Computed values

Within r²SCAN shifted to the HSE06 gap, Mg2Pb [Fm-3m] is found to have a direct contribution to the absorption coefficient at 589 nm of 33 per μm and an ideal PCE at 0.5 μm absorber thickness (direct transitions only) of 1.5 %.
Within DFT (r2SCAN), Co5NaS8 [C2/m] is found to have an average Bader volume of Na of 10.9 Å³, an average Bader volume of Co of 9.1 Å³ and an average Bader volume of S of 20.6 Å³.
Within r²SCAN+rVV10, antimony-121 Mössbauer spectra of SnCuSbTe3 [P2_1/m] is found to have a Sb IS vs. InSb of -5.72 mm/s, a quadrupole coupling eQV_zz at the Sb site of 1.30 mm/s, an antimony electric field gradient (Vzz) of -2.96 ×10²¹ V/m² and an asymmetry parameter η of the Sb EFG tensor of 0.18.
Rb2CsSbBr6 [P2_1/c] was studied in r²SCAN+rVV10, where its first-neighbor distance r(Sb–Br) equals 2.81 Å, its first-neighbor distance r(Rb–Br) equals 3.36 Å and its first-neighbor distance r(Cs–Br) equals 3.47 Å.
Within DFT (r2SCAN), CrTaTi [Imma] is found to have a lightness in the CIE L*a*b* color space of 82, a CIE a* of 0.00, a CIELAB b* (+ yellow, − blue) of 4 and a chroma (C*ab) of 4.
Sn2Ag2La [C2/m] was studied in DFT (r2SCAN), where its imaginary part of the interband dielectric function at 3 eV equals 14 and its imaginary part of the interband dielectric function at 5 eV equals 6.5.
CrSr2O3Br [P4/nmm] was studied in r²SCAN+U+rVV10, where its spacing between the uppermost valence band and the next one of like spin equals 0.00 eV.
Co5(P2O7)4 [P-1] was studied in r²SCAN+U, where its average Bader volume of Co equals 9.1 Å³, its average Bader volume of P equals 2.9 Å³ and its average Bader volume of O equals 16.3 Å³.
UNpFeIr [F-43m] was studied in DFT (r2SCAN), where its saturation magnetisation μ_0M_s equals 0.35 T and its spin polarization P at the Fermi energy equals 81 %.
USbS4 [P2/m] was studied in r²SCAN+rVV10, where its mh* (5° from c*) equals 0.47 m₀, its hole effective mass along the b axis equals 3.0 m₀ and its mh* (5° from a) equals 4.0 m₀.
Sr2K2CsCl7 [C2/m] was studied in r²SCAN+rVV10, where its electron effective mass at 7° from the a axis equals 0.46 m₀, its electron effective mass along [010] equals 0.48 m₀ and its conduction-band effective mass at 7° from the normal to the (001) plane equals 0.50 m₀.
In3Pt4Ba2 [Cmce] was studied in DFT (r2SCAN), where its density of states at the Fermi level with spin-orbit coupling equals 0.42 per eV per atom.
AgLa4 [I4/m] was studied in DFT (r2SCAN), where its net magnetic moment μ equals 0.00 μ_B/atom.
Within DFT (r2SCAN), In3Ta2Ti4N3 [C2/c] is found to have a tantalum electric field gradient (Vzz) of 6.91 ×10²¹ V/m², an asymmetry parameter η of the Ta EFG tensor of 0.05, an absolute value of the nuclear quadrupole coupling constant of tantalum of 530 MHz and a highest pure quadrupole resonance frequency of tantalum of 114 MHz.
Within r²SCAN+rVV10, CsCe2US8 [P-1] is found to have a U spin moment magnitude (with SOC) of 1.02 μB.
Within DFT (r2SCAN), CaLaPd2Zn2 [P-3m1] (remark: elastically unstable) is found to have an elastic stiffness C11 of 98.8 GPa, an elastic stiffness C12 of 98.2 GPa, an elastic stiffness C13 of 45.3 GPa, an elastic stiffness C33 of 54.4 GPa, an elastic stiffness C44 of 17.4 GPa and an elastic stiffness C14 of -4.0 GPa.